With PBE, we obtain for a (10-10) film of Ru (about 9 Å thick, with Pt for the outermost Ru) a WF of 5.39 eV.
With SevenNet-l3i5 (machine-learned potential), we obtain for Hg substituting for Al in NbRu2Al in Fm-3m (1 in 8) a substitution energy E_sub of 2.98 eV.
With PET-OMat-S (machine-learned potential), we obtain for TaVP2 in Imm2 a volume of 14.7 Å³ per atom.
Calculations on an α-Ti(10-10) slab in No. 194 (film thickness 5.1 Å) with PET-OMat-S (machine-learned potential) yield an E_surf of 1.81 J/m2. In experiments on Ti (P63/mmc), the mean surface energy is 1.7 J/m².
With PBE, we obtain for an anatase-type ZrO2(001) slab in No. 141 (film thickness 5.3 Å) a CBM depth below vacuum of 2.26 eV. In the lab, ZrO2 (phase not stated) shows an electron affinity of 2.07 eV.
With PBEsol+D3, we obtain for a (10-11)-oriented surface of lonsdaleite (C) in No. 194 (6.8 Å film with H-terminated surfaces) (remark: doubtful) a calculated band-gap energy of 3.66 eV. In experiments on bulk C (diamond, Fd-3m), the band gap is 5.4 eV (298 K).
Calculations on a ZrTiSi2(100) slab in No. 31 (film thickness 7.5 Å) with PBE yield a mean density of states in a window of roughly ±0.2 eV centred on E_F of 0.583 states/eV per atom.
Calculations on a HfZrO4(010) slab in No. 11 (film thickness 5.4 Å) with PBE yield an E_surf of 1.58 J/m2.